DFT results

With r²SCAN on HSE06 geometries, we obtain for Cd on Ga's site next to In on Ga's site in wurtzite GaN in P63mc (charge +1, spin 1, about C1 symmetry, nucleus: Ga with 4 N at 1.94 Å, 3.9 Å from the atom with the most spin) (remark: the isotropic part lacks core polarization; in a test radical the isotropic part was over 25% off the all-electron value) a Fermi contact term for ⁶⁹Ga of -34.6 MHz and a Ga-69 dipolar hyperfine constant A_dip (A∥ = A_iso + 2A_dip) of 0.87 MHz.